First-principles data

formula; theory; electron barrier from the lower sheet into the upper [eV]
GaGeTe/PtS2 vdW heterojunction; r2SCAN+rVV10 with HSE06 band edges; 0.442
SnSe2/GaS vdW heterojunction; r2SCAN+rVV10 with HSE06 band edges; -1.53
WSi2N4/HfSSe vdW heterojunction; r2SCAN+rVV10 with HSE06 band edges; 1.85
BiI3/phosphorene vdW heterojunction; r2SCAN+rVV10 with HSE06 band edges; -0.793